DFT results

compound; space group; functional; remark; formation energy referenced to the Fm-3m phases of PbSe and PbS [meV atom⁻¹]
ordered PbSe0.25S0.75; Pm-3m; B3PW91; doubtful: it includes the strain energy of another functional's geometry; 10.93